DFT results

In5Ga4Sn (Cm) / DFT (r2SCAN) / density of states at the Fermi energy: 0.39 per eV per atom
tetragonal Zn4Cu3MgLa2 (P-4m2, #115) / DFT (r2SCAN) / density of states at the Fermi energy: 0.67 per eV per atom
tetragonal AgMnZr6 (I4/mmm, #139) / DFT (r2SCAN) / density of states at the Fermi energy: 0.93 per eV per atom
rhombohedral InZn2PdSc4 (R-3m, #166) / DFT (r2SCAN) / density of states at the Fermi energy: 0.58 per eV per atom
TiFeAs (P-62m) / DFT (r2SCAN) / density of states at the Fermi energy: 0.48 per eV per atom
Mn3Pt12Sb (P4/mmm) / DFT (r2SCAN) / density of states at the Fermi energy: 0.69 per eV per atom
tetragonal Ir4RuSc5 (P4/mmm, #123) / DFT (r2SCAN) / density of states at the Fermi energy: 0.20 per eV per atom
orthorhombic Pt3Pd4Zr (Immm, #71) / DFT (r2SCAN) / density of states at the Fermi energy: 0.67 per eV per atom
rhombohedral U4CeO10 (R-3m, #166) / r2SCAN+U / density of states at the Fermi energy: 0.43 per eV per atom
orthorhombic Pt2YSi2 (Fmmm, #69) / DFT (r2SCAN) / density of states at the Fermi energy: 0.38 per eV per atom
monoclinic Rh2PdTe6 (C2/m, #12) / r2SCAN+rVV10 / density of states at the Fermi energy: 0.37 per eV per atom
Fe3Zn (Cmmm) / DFT (r2SCAN) / density of states at the Fermi energy: 0.36 per eV per atom
orthorhombic ScY3Te4 (Cmmm, #65) / r2SCAN+rVV10 / density of states at the Fermi energy: 0.66 per eV per atom
monoclinic Mn3Cr2C2 (C2/c, #15) / DFT (r2SCAN) / density of states at the Fermi energy: 0.33 per eV per atom
tetragonal GaAu2Cu5 (I4/mmm, #139) / DFT (r2SCAN) / density of states at the Fermi energy: 0.28 per eV per atom
rhombohedral PaTl3Sb3S8 (R-3m, #166) / r2SCAN+rVV10 / density of states at the Fermi energy: 0.074 per eV per atom
Y4Ni2AlGe4 (C2/m) / DFT (r2SCAN) / density of states at the Fermi energy: 0.32 per eV per atom
orthorhombic Ga2PtSrSi (Imm2, #44) / DFT (r2SCAN) / density of states at the Fermi energy: 0.32 per eV per atom
orthorhombic Al4Ag4Sc3 (Immm, #71) / DFT (r2SCAN) / density of states at the Fermi energy: 0.51 per eV per atom
orthorhombic Co6TaTi5 (Cmmm, #65) / DFT (r2SCAN) / density of states at the Fermi energy: 0.67 per eV per atom
Cs6SCl2 (Pnnm) / r2SCAN+rVV10 / density of states at the Fermi energy: 0.14 per eV per atom
ZrTi2GaC (P4/mmm) / DFT (r2SCAN) / density of states at the Fermi energy: 0.44 per eV per atom
tetragonal Al5ZrY4 (P4/mmm, #123) / DFT (r2SCAN) / density of states at the Fermi energy: 0.37 per eV per atom
rhombohedral La6SeCl8 (R-3, #148) / r2SCAN+rVV10 / density of states at the Fermi energy: 0.49 per eV per atom